Relaxed structures from a DFT study of Si substituting for Ni at the metastable form of the coincidence interface of NiAl(110) with N-terminated wurtzite AlN(000-1)

They can include metastable forms and reference structures, such as a clean host or a free molecule. Learned potentials proposed many of the starting structures, and made any amorphous part.

A periodic cell (Al98N44Ni53Si), relaxed in r2SCAN with the first 38 atoms held:
196
Lattice="0 8.0993 0 -11.4542 0 0 0.1889 -0.3385 24.4539" pbc="T T T"
N -10.871 3.323 20.532
N -3.589 7.029 20.545
N -6.723 7.764 20.53
N -9.821 0.411 20.607
N -1.492 1.144 20.635
N -4.625 1.876 20.607
N -7.736 2.589 20.554
N -2.55 4.084 20.575
N -5.661 4.83 20.601
N -8.753 5.549 20.598
N -0.423 6.28 20.581
Al -6.376 1.395 21.144
Al -10.5 5.042 21.148
Al -2.197 5.852 21.076
Al -5.342 6.616 21.146
Al -3.248 0.661 21.201
Al -9.485 2.189 21.177
Al -1.157 2.929 21.226
Al -7.391 4.315 21.241
Al -8.442 7.317 21.246
Al -0.1 -0.074 21.276
Al -4.289 3.638 21.269
Ni -6.408 7.71 23.436
Ni -9.312 3.598 23.514
Ni -3.569 7.716 23.55
Ni -0.73 3.635 23.642
Al -10.753 1.602 23.724
Al -7.868 1.613 23.695
Al -4.984 1.639 23.67
Al -2.144 1.629 23.71
Ni -6.478 3.649 23.66
Ni -3.63 3.664 23.713
Al -7.865 5.667 23.731
Al -5.024 5.658 23.745
Ni -9.245 7.667 23.692
Ni -0.677 7.699 23.726
Al -10.72 5.675 23.776
Al -2.141 5.668 23.79
Al -10.912 3.979 1.211
Al -8.077 3.98 1.214
Al -2.337 3.993 1.242
Al -8.022 8.036 1.214
Al -5.212 8.048 1.172
Al -2.363 8.043 1.224
Ni -9.478 1.934 1.256
Ni -6.621 1.983 1.25
Ni -3.785 1.986 1.284
Ni -0.915 1.954 1.286
Al -5.214 3.994 1.251
Ni -9.461 6.01 1.315
Ni -6.637 6 1.321
Ni -3.798 6.021 1.288
Ni -0.891 6.016 1.291
Al -10.909 8.032 1.258
Ni -9.499 3.993 3.249
Ni -3.781 8.05 3.249
Ni -6.614 -0.043 3.252
Al -10.937 1.971 3.264
Al -8.056 1.971 3.258
Al -5.191 1.974 3.268
Al -2.348 1.973 3.277
Ni -6.627 4.003 3.285
Ni -3.767 4 3.296
Ni -0.912 3.992 3.26
Al -10.928 6.019 3.305
Al -8.058 6.025 3.319
Al -5.197 6.029 3.311
Al -2.344 6.023 3.295
Ni -9.485 8.047 3.282
Ni -0.921 8.044 3.275
Ni -9.518 1.977 5.23
Ni -6.598 1.982 5.236
Al -8.044 -0.054 5.287
Al -5.191 -0.051 5.315
Al -10.94 -0.045 5.293
Al -2.356 -0.043 5.312
Ni -3.755 1.985 5.298
Ni -0.94 1.982 5.282
Al -10.953 4.013 5.296
Al -8.075 4.009 5.277
Al -5.181 4.006 5.313
Al -2.341 4.012 5.333
Ni -9.514 6.036 5.345
Ni -6.61 6.005 5.346
Ni -3.758 6.025 5.333
Ni -0.932 6.049 5.325
Al -8.054 1.988 7.175
Ni -6.626 -0.062 7.35
Ni -9.494 -0.034 7.298
Ni -0.914 -0.016 7.317
Al -10.965 1.989 7.263
Al -5.19 1.985 7.303
Ni -9.504 4.013 7.293
Ni -6.629 4.004 7.285
Al -8.073 6.043 7.34
Ni -3.748 -0.026 7.376
Al -2.351 1.992 7.388
Ni -3.793 4.02 7.398
Ni -0.941 4.014 7.372
Al -10.939 6.035 7.358
Al -5.199 6.049 7.385
Al -2.333 6.036 7.399
Ni -9.452 1.998 9.107
Ni -6.717 2.073 9.171
Al -10.849 -0.045 9.318
Al -8.065 0.114 9.338
Al -10.893 3.953 9.303
Al -8.119 4.008 9.314
Al -2.251 -0.053 9.367
Al -5.235 0.005 9.362
Ni -0.815 1.905 9.426
Ni -3.899 2.007 9.448
Al -2.391 3.972 9.403
Al -5.346 4.096 9.386
Ni -6.743 6.176 9.446
Ni -0.814 5.971 9.492
Ni -9.47 6.076 9.455
Ni -3.761 6.064 9.481
Ni -3.665 0.003 11.211
Al -10.399 2.029 11.23
Ni -0.871 3.747 11.216
Ni -0.654 -0.071 11.275
Al -5.742 1.979 11.269
Ni -4.005 3.869 11.299
Ni -6.974 4.553 11.325
Si -8.149 6.512 11.253
Al -10.777 5.641 11.369
Al -2.273 5.939 11.411
Al -5.206 6.173 11.362
Al -2.391 1.966 11.477
N -8.379 7.235 12.945
N -6.292 1.459 13.03
N -9.579 2.138 12.978
N -3.19 0.762 13.114
N -1.22 2.897 13.127
N -0.127 -0.054 13.191
N -7.39 4.35 13.213
N -10.542 5.188 13.196
N -5.297 6.571 13.209
N -4.253 3.654 13.262
N -2.198 5.881 13.297
Al -9.826 0.368 13.605
Al -7.773 2.594 13.574
Al -6.656 7.795 13.624
Al -10.905 3.384 13.665
Al -8.755 5.514 13.734
Al -3.561 7.092 13.746
Al -1.436 1.127 13.79
Al -4.579 1.91 13.769
Al -2.541 4.115 13.773
Al -5.651 4.792 13.765
Al -0.47 6.341 13.822
N -9.798 0.375 15.53
N -7.752 2.582 15.527
N -6.71 7.772 15.543
N -4.61 1.863 15.644
N -10.858 3.34 15.576
N -8.771 5.552 15.614
N -3.574 7.054 15.648
N -1.48 1.138 15.657
N -2.52 4.082 15.672
N -5.652 4.811 15.655
N -0.442 6.291 15.693
Al -9.477 2.135 16.145
Al -0.084 -0.045 16.215
Al -3.23 0.697 16.243
Al -6.374 1.42 16.167
Al -1.144 2.9 16.218
Al -4.275 3.631 16.22
Al -7.402 4.339 16.17
Al -10.511 5.094 16.205
Al -2.2 5.848 16.227
Al -5.332 6.582 16.178
Al -8.437 7.309 16.179
N -0.104 -0.017 18.111
N -3.235 0.725 18.128
N -6.368 1.444 18.069
N -9.486 2.164 18.053
N -1.156 2.914 18.104
N -4.29 3.654 18.112
N -7.409 4.375 18.079
N -10.512 5.116 18.1
N -2.199 5.869 18.125
N -5.339 6.603 18.08
N -8.456 7.332 18.074
Al -6.716 7.788 18.646
Al -9.819 0.423 18.702
Al -1.485 1.165 18.724
Al -4.627 1.904 18.696
Al -7.748 2.623 18.655
Al -10.862 3.353 18.653
Al -2.544 4.097 18.682
Al -5.668 4.84 18.685
Al -8.765 5.572 18.686
Al -0.434 6.315 18.675
Al -3.592 7.059 18.656

A periodic cell (Al98N44Ni53Si), relaxed in r2SCAN with the first 38 atoms held:
196
Lattice="0 8.0993 0 -11.4542 0 0 0.1889 -0.3385 24.4539" pbc="T T T"
N -10.871 3.323 20.532
N -3.589 7.029 20.545
N -6.723 7.764 20.53
N -9.821 0.411 20.607
N -1.492 1.144 20.635
N -4.625 1.876 20.607
N -7.736 2.589 20.554
N -2.55 4.084 20.575
N -5.661 4.83 20.601
N -8.753 5.549 20.598
N -0.423 6.28 20.581
Al -6.376 1.395 21.144
Al -10.5 5.042 21.148
Al -2.197 5.852 21.076
Al -5.342 6.616 21.146
Al -3.248 0.661 21.201
Al -9.485 2.189 21.177
Al -1.157 2.929 21.226
Al -7.391 4.315 21.241
Al -8.442 7.317 21.246
Al -0.1 -0.074 21.276
Al -4.289 3.638 21.269
Ni -6.408 7.71 23.436
Ni -9.312 3.598 23.514
Ni -3.569 7.716 23.55
Ni -0.73 3.635 23.642
Al -10.753 1.602 23.724
Al -7.868 1.613 23.695
Al -4.984 1.639 23.67
Al -2.144 1.629 23.71
Ni -6.478 3.649 23.66
Ni -3.63 3.664 23.713
Al -7.865 5.667 23.731
Al -5.024 5.658 23.745
Ni -9.245 7.667 23.692
Ni -0.677 7.699 23.726
Al -10.72 5.675 23.776
Al -2.141 5.668 23.79
Ni -6.601 1.94 1.248
Al -10.886 3.943 1.21
Al -8.055 3.939 1.219
Al -2.313 3.958 1.241
Al -8 7.997 1.207
Al -5.185 8.013 1.172
Al -2.338 8.008 1.226
Ni -9.459 1.892 1.256
Ni -0.89 1.922 1.286
Ni -3.759 1.951 1.283
Al -5.194 3.954 1.254
Ni -9.438 5.97 1.31
Ni -6.613 5.959 1.322
Ni -3.778 5.985 1.291
Ni -0.872 5.98 1.288
Al -10.89 7.994 1.254
Ni -6.576 7.958 3.237
Ni -3.732 7.965 3.249
Al -10.895 1.882 3.264
Al -8.02 1.881 3.258
Al -5.151 1.884 3.267
Al -2.294 1.884 3.275
Ni -9.461 3.898 3.261
Ni -6.589 3.907 3.297
Ni -3.72 3.911 3.295
Ni -0.863 3.907 3.258
Al -10.887 5.926 3.3
Al -8.02 5.924 3.317
Al -5.154 5.933 3.314
Al -2.297 5.936 3.295
Ni -9.447 7.949 3.268
Ni -0.874 7.955 3.278
Ni -9.472 1.847 5.238
Ni -6.554 1.847 5.233
Ni -3.676 1.842 5.28
Ni -0.861 1.84 5.292
Al -10.88 3.877 5.314
Al -8.024 3.876 5.294
Al -5.13 3.868 5.311
Al -2.26 3.869 5.32
Ni -9.461 5.916 5.339
Ni -6.559 5.884 5.347
Ni -3.682 5.875 5.33
Ni -0.854 5.901 5.328
Al -10.885 7.92 5.294
Al -7.997 7.915 5.267
Al -5.118 7.91 5.293
Al -2.273 7.914 5.324
Al -8.013 1.804 7.18
Al -10.871 1.808 7.301
Al -5.093 1.805 7.258
Ni -6.57 3.824 7.314
Ni -3.681 3.817 7.338
Al -7.985 5.852 7.338
Ni -9.434 7.887 7.279
Ni -6.558 7.879 7.278
Al -2.248 1.799 7.381
Ni -9.427 3.85 7.353
Ni -0.846 3.822 7.376
Al -10.846 5.843 7.387
Al -5.118 5.856 7.355
Al -2.249 5.857 7.396
Ni -3.652 7.877 7.364
Ni -0.788 7.876 7.38
Ni -6.601 1.761 9.1
Ni -9.362 1.688 9.178
Al -7.99 3.634 9.344
Al -5.201 3.809 9.322
Al -7.929 7.867 9.309
Al -5.146 7.896 9.289
Ni -0.71 1.729 9.45
Ni -3.781 1.84 9.408
Al -10.803 3.751 9.356
Al -2.315 3.812 9.372
Ni -9.271 5.681 9.446
Al -10.676 7.757 9.42
Al -2.166 7.872 9.379
Ni -6.563 5.801 9.453
Ni -0.775 5.784 9.499
Ni -3.734 5.872 9.458
Ni -3.638 -0.05 11.176
Al -5.646 1.68 11.194
Ni -0.862 3.685 11.216
Al -10.392 1.835 11.287
Ni -3.913 3.805 11.262
Si -7.768 5.259 11.277
Al -5.153 6.187 11.335
Ni -0.585 7.94 11.311
Al -10.749 5.63 11.387
Al -2.252 5.882 11.405
Ni -8.93 7.186 11.36
Al -2.345 1.88 11.473
N -6.337 1.519 12.974
N -9.644 2.2 13.016
N -7.53 4.515 12.956
N -3.246 0.782 13.114
N -1.28 2.906 13.128
N -4.336 3.709 13.203
N -10.628 5.205 13.232
N -5.386 6.599 13.163
N -8.517 7.433 13.231
N -0.196 0.004 13.266
N -2.252 5.898 13.293
Al -7.841 2.67 13.483
Al -6.752 7.857 13.626
Al -9.908 0.46 13.739
Al -4.634 1.961 13.735
Al -10.97 3.417 13.681
Al -5.731 4.845 13.718
Al -8.881 5.681 13.749
Al -3.625 7.11 13.723
Al -1.513 1.157 13.836
Al -2.606 4.136 13.756
Al -0.531 6.381 13.83
N -7.791 2.655 15.455
N -9.872 0.445 15.635
N -4.657 1.906 15.616
N -10.918 3.377 15.595
N -5.726 4.843 15.603
N -8.818 5.582 15.624
N -3.628 7.078 15.632
N -6.735 7.82 15.558
N -1.545 1.174 15.692
N -2.577 4.111 15.659
N -0.492 6.329 15.708
Al -6.417 1.469 16.147
Al -3.293 0.725 16.24
Al -9.518 2.199 16.158
Al -1.198 2.935 16.231
Al -4.329 3.666 16.203
Al -7.456 4.381 16.179
Al -10.562 5.128 16.211
Al -2.248 5.875 16.221
Al -5.381 6.615 16.169
Al -8.478 7.357 16.172
Al -0.146 -0.008 16.252
N -0.14 0.005 18.138
N -3.274 0.742 18.127
N -6.397 1.472 18.057
N -9.5 2.2 18.062
N -1.186 2.938 18.114
N -4.322 3.676 18.098
N -7.431 4.396 18.079
N -10.539 5.139 18.106
N -2.229 5.887 18.121
N -5.364 6.615 18.073
N -8.478 7.352 18.076
Al -6.739 7.807 18.639
Al -9.84 0.445 18.695
Al -1.517 1.185 18.727
Al -4.656 1.924 18.693
Al -7.767 2.645 18.663
Al -10.885 3.375 18.656
Al -2.573 4.117 18.682
Al -5.691 4.859 18.689
Al -8.789 5.595 18.686
Al -0.461 6.333 18.679
Al -3.618 7.073 18.656

A periodic cell (Al98N44Ni53Si), relaxed in r2SCAN with the first 38 atoms held:
196
Lattice="0 8.0993 0 -11.4542 0 0 0.1889 -0.3385 24.4539" pbc="T T T"
N -10.871 3.323 20.532
N -3.589 7.029 20.545
N -6.723 7.764 20.53
N -9.821 0.411 20.607
N -1.492 1.144 20.635
N -4.625 1.876 20.607
N -7.736 2.589 20.554
N -2.55 4.084 20.575
N -5.661 4.83 20.601
N -8.753 5.549 20.598
N -0.423 6.28 20.581
Al -6.376 1.395 21.144
Al -10.5 5.042 21.148
Al -2.197 5.852 21.076
Al -5.342 6.616 21.146
Al -3.248 0.661 21.201
Al -9.485 2.189 21.177
Al -1.157 2.929 21.226
Al -7.391 4.315 21.241
Al -8.442 7.317 21.246
Al -0.1 -0.074 21.276
Al -4.289 3.638 21.269
Ni -6.408 7.71 23.436
Ni -9.312 3.598 23.514
Ni -3.569 7.716 23.55
Ni -0.73 3.635 23.642
Al -10.753 1.602 23.724
Al -7.868 1.613 23.695
Al -4.984 1.639 23.67
Al -2.144 1.629 23.71
Ni -6.478 3.649 23.66
Ni -3.63 3.664 23.713
Al -7.865 5.667 23.731
Al -5.024 5.658 23.745
Ni -9.245 7.667 23.692
Ni -0.677 7.699 23.726
Al -10.72 5.675 23.776
Al -2.141 5.668 23.79
Al -10.909 3.971 1.205
Al -8.074 3.97 1.21
Al -5.212 3.985 1.245
Al -2.333 3.987 1.238
Al -8.024 8.029 1.212
Al -5.206 8.043 1.165
Al -2.351 8.038 1.229
Ni -9.48 1.926 1.255
Ni -6.62 1.972 1.254
Ni -3.777 1.978 1.283
Ni -0.91 1.953 1.283
Ni -9.462 6.002 1.304
Ni -6.634 5.993 1.313
Ni -3.79 6.017 1.28
Ni -0.889 6.007 1.281
Al -10.912 8.026 1.264
Ni -9.496 3.977 3.232
Ni -0.902 3.976 3.241
Ni -6.608 8.033 3.232
Ni -3.772 8.038 3.239
Al -10.933 1.951 3.274
Al -8.056 1.955 3.265
Al -5.185 1.957 3.267
Al -2.335 1.954 3.281
Ni -6.62 3.984 3.278
Ni -3.765 3.983 3.284
Al -10.93 6.006 3.297
Al -8.059 6.005 3.305
Al -5.184 6.01 3.292
Al -2.334 6.01 3.288
Ni -9.483 8.028 3.282
Ni -0.914 8.029 3.307
Ni -6.58 1.97 5.243
Al -10.935 -0.07 5.308
Al -8.028 -0.072 5.262
Al -5.19 -0.072 5.288
Al -2.342 -0.072 5.322
Ni -9.52 1.953 5.262
Ni -3.746 1.953 5.301
Ni -0.937 1.952 5.322
Al -10.936 3.983 5.266
Al -8.069 3.983 5.261
Al -5.167 3.981 5.316
Al -2.35 3.984 5.285
Ni -9.516 6.015 5.326
Ni -6.591 5.981 5.297
Ni -3.752 6.001 5.32
Ni -0.927 6.015 5.341
Al -8.03 1.964 7.16
Ni -0.949 3.975 7.23
Ni -9.432 -0.075 7.274
Ni -6.616 -0.079 7.33
Ni -3.785 -0.056 7.315
Al -10.971 1.944 7.31
Al -5.175 1.968 7.311
Ni -9.518 3.976 7.28
Ni -6.626 3.985 7.292
Al -8.033 5.996 7.259
Al -5.181 6.009 7.35
Ni -0.898 -0.062 7.382
Al -2.326 1.96 7.424
Ni -3.721 3.978 7.401
Al -10.962 5.999 7.364
Al -2.323 5.998 7.416
Ni -9.382 1.929 9.079
Ni -6.724 1.998 9.17
Al -10.964 3.924 9.225
Ni -9.401 5.989 9.209
Al -10.691 -0.097 9.3
Al -2.364 -0.085 9.252
Al -5.321 4.022 9.337
Ni -6.698 6.031 9.317
Al -8.005 -0.021 9.433
Al -5.232 -0.015 9.378
Al -8.143 3.969 9.35
Al -2.322 3.97 9.419
Ni -3.901 2.002 9.475
Ni -3.85 6.025 9.483
Ni -0.695 1.682 9.805
Ni -0.608 6.106 9.846
Ni -3.507 0 11.224
Al -10.095 2.306 11.201
Ni -0.758 3.792 11.234
Si -0.737 -0.115 11.303
Al -5.796 2.012 11.289
Ni -4.075 3.922 11.303
Ni -6.881 4.414 11.279
Al -10.313 5.428 11.337
Ni -8.145 6.601 11.292
Al -2.384 5.842 11.411
Al -5.331 6.257 11.362
Al -2.477 2.132 11.541
N -0.192 -0.054 13.048
N -9.565 2.16 13.008
N -3.209 0.782 13.147
N -6.294 1.477 13.051
N -1.243 2.899 13.124
N -8.428 7.313 13.11
N -7.384 4.365 13.182
N -10.522 5.166 13.2
N -5.316 6.596 13.221
N -4.256 3.661 13.274
N -2.205 5.879 13.292
Al -9.813 0.377 13.598
Al -7.757 2.617 13.606
Al -6.702 7.813 13.636
Al -10.911 3.379 13.678
Al -8.725 5.57 13.722
Al -3.581 7.099 13.746
Al -1.482 1.154 13.815
Al -4.603 1.92 13.79
Al -2.554 4.125 13.8
Al -5.659 4.813 13.756
Al -0.462 6.302 13.778
N -9.847 0.395 15.526
N -7.757 2.588 15.546
N -10.874 3.346 15.581
N -8.771 5.548 15.62
N -3.576 7.057 15.65
N -6.706 7.786 15.572
N -1.481 1.137 15.662
N -4.615 1.875 15.662
N -2.522 4.088 15.687
N -5.657 4.818 15.654
N -0.44 6.307 15.653
Al -0.093 -0.045 16.234
Al -3.242 0.699 16.248
Al -6.378 1.426 16.185
Al -9.49 2.143 16.15
Al -1.149 2.905 16.232
Al -4.285 3.643 16.229
Al -7.406 4.348 16.178
Al -10.508 5.102 16.195
Al -2.198 5.859 16.222
Al -5.34 6.59 16.182
Al -8.449 7.32 16.152
N -0.111 -0.018 18.119
N -3.237 0.728 18.131
N -6.37 1.451 18.083
N -9.492 2.168 18.056
N -1.16 2.914 18.111
N -4.293 3.66 18.118
N -7.411 4.381 18.086
N -10.52 5.12 18.093
N -2.196 5.873 18.12
N -5.34 6.606 18.085
N -8.466 7.341 18.064
Al -6.723 7.79 18.642
Al -9.821 0.426 18.702
Al -1.489 1.166 18.73
Al -4.63 1.908 18.699
Al -7.751 2.629 18.658
Al -10.864 3.357 18.655
Al -2.547 4.102 18.683
Al -5.672 4.845 18.689
Al -8.77 5.58 18.68
Al -0.436 6.315 18.681
Al -3.594 7.06 18.657

A periodic cell (Al98N44Ni53Si), relaxed in r2SCAN with the first 38 atoms held:
196
Lattice="0 8.0993 0 -11.4542 0 0 0.1889 -0.3385 24.4539" pbc="T T T"
N -10.871 3.323 20.532
N -3.589 7.029 20.545
N -6.723 7.764 20.53
N -9.821 0.411 20.607
N -1.492 1.144 20.635
N -4.625 1.876 20.607
N -7.736 2.589 20.554
N -2.55 4.084 20.575
N -5.661 4.83 20.601
N -8.753 5.549 20.598
N -0.423 6.28 20.581
Al -6.376 1.395 21.144
Al -10.5 5.042 21.148
Al -2.197 5.852 21.076
Al -5.342 6.616 21.146
Al -3.248 0.661 21.201
Al -9.485 2.189 21.177
Al -1.157 2.929 21.226
Al -7.391 4.315 21.241
Al -8.442 7.317 21.246
Al -0.1 -0.074 21.276
Al -4.289 3.638 21.269
Ni -6.408 7.71 23.436
Ni -9.312 3.598 23.514
Ni -3.569 7.716 23.55
Ni -0.73 3.635 23.642
Al -10.753 1.602 23.724
Al -7.868 1.613 23.695
Al -4.984 1.639 23.67
Al -2.144 1.629 23.71
Ni -6.478 3.649 23.66
Ni -3.63 3.664 23.713
Al -7.865 5.667 23.731
Al -5.024 5.658 23.745
Ni -9.245 7.667 23.692
Ni -0.677 7.699 23.726
Al -10.72 5.675 23.776
Al -2.141 5.668 23.79
Al -10.897 3.991 1.206
Al -8.056 3.992 1.214
Al -2.323 4.007 1.245
Al -8.004 8.054 1.209
Al -5.193 8.064 1.167
Al -2.344 8.06 1.222
Ni -9.46 1.951 1.26
Ni -6.598 1.998 1.261
Ni -3.767 1.997 1.289
Ni -0.902 1.972 1.287
Al -5.19 4.007 1.254
Ni -9.446 6.024 1.303
Ni -6.617 6.014 1.304
Ni -3.779 6.039 1.272
Ni -0.877 6.032 1.284
Al -10.89 8.051 1.253
Ni -6.577 -0.013 3.237
Ni -3.748 -0.008 3.238
Ni -9.473 4.033 3.235
Ni -9.451 -0.013 3.275
Ni -0.885 -0.011 3.265
Al -10.903 2.011 3.268
Al -8.017 2.012 3.27
Al -5.153 2.016 3.289
Al -2.319 2.016 3.29
Ni -6.582 4.039 3.282
Ni -3.728 4.046 3.316
Ni -0.882 4.033 3.259
Al -10.903 6.061 3.287
Al -8.026 6.064 3.294
Al -5.154 6.067 3.288
Al -2.309 6.064 3.28
Al -8.037 4.069 5.242
Al -10.895 0.021 5.294
Al -7.995 0.022 5.271
Al -5.146 0.022 5.293
Al -2.286 0.021 5.282
Ni -9.474 2.043 5.253
Ni -0.889 2.043 5.291
Ni -6.538 2.06 5.281
Al -10.909 4.073 5.288
Al -5.116 4.072 5.327
Al -2.287 4.072 5.345
Ni -9.477 6.107 5.293
Ni -6.554 6.075 5.282
Ni -3.697 6.102 5.318
Ni -0.884 6.105 5.307
Ni -3.697 2.047 5.361
Al -7.993 2.063 7.195
Ni -6.62 4.099 7.239
Al -7.997 6.132 7.237
Ni -9.42 0.037 7.306
Ni -3.656 0.039 7.279
Ni -6.562 0.055 7.334
Ni -0.873 0.065 7.333
Al -10.883 2.065 7.266
Ni -9.441 4.104 7.266
Al -10.902 6.117 7.314
Al -5.127 6.143 7.324
Al -5.109 2.082 7.371
Al -2.28 2.078 7.443
Ni -0.871 4.082 7.383
Al -2.262 6.115 7.411
Ni -3.665 4.1 7.452
Ni -9.355 2.076 9.127
Ni -6.684 2.164 9.225
Al -5.302 4.229 9.209
Ni -9.378 6.119 9.199
Al -10.758 0.011 9.312
Al -5.091 0.085 9.277
Al -10.775 4.087 9.299
Al -8.071 4.13 9.337
Ni -6.672 6.174 9.273
Al -7.976 0.117 9.425
Al -2.205 0.089 9.378
Ni -0.608 2.047 9.441
Al -2.269 4.078 9.48
Ni -0.734 6.069 9.514
Ni -3.733 6.193 9.468
Ni -4.014 2.269 9.855
Al -10.303 1.999 11.237
Ni -6.674 4.367 11.244
Ni -0.598 0.01 11.264
Ni -3.619 0.167 11.268
Al -6.071 1.385 11.305
Ni -0.596 3.996 11.282
Al -10.49 6.018 11.31
Ni -8.082 6.739 11.271
Al -2.047 2.057 11.355
Al -2.247 6.167 11.381
Al -5.401 6.445 11.352
Si -4.488 3.739 11.469
N -9.615 2.125 13.008
N -10.628 5.136 13.043
N -6.386 1.404 13.137
N -1.303 2.865 13.059
N -7.429 4.328 13.128
N -8.489 7.277 13.134
N -0.178 -0.069 13.212
N -3.287 0.679 13.234
N -4.302 3.614 13.221
N -2.263 5.839 13.242
N -5.363 6.552 13.254
Al -7.827 2.592 13.599
Al -10.948 3.348 13.642
Al -8.8 5.512 13.649
Al -9.869 0.354 13.665
Al -6.772 7.737 13.707
Al -1.534 1.079 13.78
Al -4.648 1.825 13.782
Al -2.566 4.09 13.774
Al -5.752 4.803 13.77
Al -0.519 6.304 13.774
Al -3.634 7.038 13.785
N -7.8 2.57 15.544
N -10.917 3.327 15.548
N -9.859 0.373 15.581
N -8.826 5.511 15.574
N -6.742 7.741 15.617
N -1.525 1.12 15.656
N -4.659 1.856 15.654
N -2.569 4.057 15.652
N -5.695 4.781 15.65
N -0.482 6.262 15.656
N -3.609 7.006 15.683
Al -0.134 -0.067 16.211
Al -3.273 0.673 16.235
Al -6.421 1.403 16.184
Al -9.527 2.126 16.157
Al -1.187 2.874 16.216
Al -4.321 3.61 16.236
Al -7.455 4.324 16.172
Al -10.55 5.073 16.191
Al -2.228 5.82 16.234
Al -5.369 6.552 16.206
Al -8.492 7.278 16.167
N -0.136 -0.034 18.11
N -3.261 0.712 18.125
N -6.393 1.438 18.083
N -9.515 2.161 18.061
N -1.18 2.903 18.1
N -4.31 3.644 18.118
N -7.433 4.369 18.08
N -10.538 5.104 18.089
N -2.214 5.85 18.125
N -5.359 6.584 18.099
N -8.487 7.315 18.074
Al -6.743 7.774 18.642
Al -9.844 0.412 18.695
Al -1.509 1.152 18.721
Al -4.648 1.891 18.698
Al -7.772 2.617 18.658
Al -10.885 3.346 18.656
Al -2.562 4.085 18.689
Al -5.691 4.829 18.694
Al -8.789 5.563 18.687
Al -0.452 6.303 18.678
Al -3.609 7.045 18.655
